DFT results

Within DFT-HSE06, F on O's site next to Sr on Hf's site in HfZrO4 (Pc) (an ordered alloy, in its lowest form at each charge) (remark: unreliable, as a carrier is only weakly bound; not checked against measurements) is found to have a slope of the formation energy with tensile biaxial strain in the (001) plane (charge -3, Fermi level at the valence band top) of -164 meV/% and a slope of the formation energy with tensile strain under uniaxial stress along [100] (charge -3, Fermi level at the valence band top) of -5 meV/%.
Within DD-r2SCAN, the (Hf_Al + V_O) complex in rhombohedral AlLaO3 (most favourable atomic arrangement for each defect charge) (remark: rough, as the host's stress is far from linear; the supercell may bias an open shell's anisotropy; not checked against measurements) is found to have a slope of the formation energy with tensile biaxial strain in the (001) plane (charge -1, Fermi level at the valence band top) of -270 meV/%, a slope of the formation energy with tensile strain under uniaxial stress along [100] (charge -1, Fermi level at the valence band top, minimum over orientations) of -70 meV/% and a slope of the formation energy with tensile strain under uniaxial stress along [100] (charge -1, Fermi level at the valence band top, maximum over orientations) of -56 meV/%.
The (Ca_Ga + Fe_Ga) complex in beta-Ga2O3 (most favourable atomic arrangement for each defect charge) was studied in DD-r2SCAN (remark: the supercell may bias an open shell's anisotropy; not checked against measurements), where its slope of the formation energy with tensile biaxial strain in the (001) plane (charge +1, Fermi level at the valence band top) equals -179 meV/% and its slope of the formation energy with tensile strain under uniaxial stress along [100] (charge +1, Fermi level at the valence band top) equals -23 meV/%.
Ta on Hf's site next to Y on Hf's site in HfO2 (Pca21) (in its lowest form at each charge) was studied in DD-r2SCAN (remark: the supercell may bias an open shell's anisotropy; not checked against measurements), where its slope of the formation energy with tensile biaxial strain in the (001) plane (charge +1, Fermi level at the valence band top) equals -68 meV/% and its slope of the formation energy with tensile strain under uniaxial stress along [100] (charge +1, Fermi level at the valence band top) equals -17 meV/%.